La-Pt-Al-Sn compound La7Pt28Al19Sn2 (P1, no. 1), dopants close together | optB88-vdW | DOS near EF (about ±0.4 eV): 0.311 states/eV per atom
Ba2Ag4BiAs3 (P-4m2), neutral Kr interstitial, 30-atom cell, from the pure elements | MS-PBEl (remark: doubtful: it includes the strain energy of another functional's geometry) | E_form: 4.54 eV
Pd-Pt-Cu-Al compound Pd3PtCu2Al2 (Fmm2, no. 42) | r²SCAN | isotropic aggregate VS: 2.298 km/s | elastic Debye temperature θD: 322.6 K
Ni-Zn-Al compound Ni2ZnAl2 (P4/mbm, no. 127), neutral Al-on-Ni antisite, supercell size: 30 atoms | r²SCAN | mean outward displacement of first-shell atoms from the defect site: 0.046 angstrom | maximum displacement of a host atom from its unrelaxed position: 0.365 angstrom
MoVS3Se (Pmm2, no. 25), neutral vacancy on the S sublattice (site 2 of 3), 24-atom supercell, referenced to the pure elements | r²SCAN+D3(BJ) | E_form: 2.63 eV
Hf2CN (P4/nmm, no. 129), (110) surface, 11.4 Å thick | HSE06 (remark: doubtful: it includes the strain energy of another functional's geometry) | surface energy σ: 1.73 J/m²
Ti-Ru-Al compound TiRu3Al2 (P4/mmm, no. 123), (101) surface, 11.4 Å thick | LDA | DOS near EF (about ±0.2 eV): 0.633 states/eV per atom
V2MoSi (P42/mmc), Cr substituting for V, 1 in 16 | r²SCAN | unit-cell edge length a: 4.703 angstrom | c: 4.830 angstrom | mean dopant–neighbour distance over the 14 closest atoms: 2.750 angstrom | change in average atomic volume: -0.469 %
Ti3S5Te (P31m, no. 157) | HSE06+D3(BJ) (remark: doubtful: it includes the strain energy of another functional's geometry) | E_f: -1.41 eV atom⁻¹
W-Co compound WCo8 (I4/mmm, no. 139), (001) surface, 7.0 Å thick | HSE06 (remark: doubtful) | vacuum work function: 4.12 eV
Sc2SbS (R3m, no. 160), neutral vacancy on the Sc sublattice (site 2 of 2), 28-atom supercell, referenced to the pure elements | r²SCAN | E_form: 2.40 eV
Ba-Sr-Ca compound BaSr4Ca8 (C2/m, no. 12) | r²SCAN | DOS near EF (about ±0.4 eV): 1.169 states/eV per atom
CuBO2 (I-42d, no. 122), (110) surface, 6.1 Å thick | HSE06 | electron affinity (EA): 2.73 eV
PtAg3 (R-3m), (11-20) surface, 4.2 Å film | r²SCAN | calculated band gap: 0.00 eV
YRu2CP (Cmcm, no. 63), (100) surface, 7.5 Å thick | SevenNet-l3i5 (machine-learned potential) | surface energy σ: 1.50 J/m²
palladium thallium sulfide Pd3Tl2S2 (R-3m, no. 166), neutral N interstitial defect, supercell size: 28 atoms | r²SCAN | DOS near EF (about ±0.4 eV): 0.470 states/eV per atom